Computed values

When Ni(acac)2 adsorbed on Al/Ni-terminated NiAl(110) precovered with 1.8 acac per nm² (1.64 nm² cell, acac: acetylacetonate) is calculated with rev-vdW-DF2, the adsorbate net charge from Bader charge analysis is -1.01 e, the adsorbate-induced work function change is -0.37 eV and the harmonic ν_max of the adsorbate is 3090 cm⁻¹. When HfO₂ (polar orthorhombic Pca2₁) doped with La on 6.25% of the cation sublattice and charge-balanced by vacancies on 1.56% of O sites (biaxially strained (-1%) (111) film, one Hf₃₀La₂O₆₃ special quasi-random supercell, monodomain state, direction 1 the long axis and direction 3 the polar axis, with P measured from fluorite) is calculated with r2SCAN+rVV10 (remark: not checked against measurements), the clamped-film piezoelectric coefficient d33,f along the film normal is -4.02 pm/V.